Computed values

tetragonal Nb-Mn-Fe compound Nb2MnFe (No. 123) | PBE | frequency of the lowest Γ-point optical mode (negative values denote imaginary frequencies): 122.8 cm^-1